Simulation summary

With r²SCAN+rVV10, we obtain for a Mn_{Ge} center in cristobalite-like GeSe2 (I-42d) a nearest-neighbour Mn–Se distance, charge state -2 of 2.49 angstrom and a Mn off-site displacement, q = -2 of 0.02 angstrom.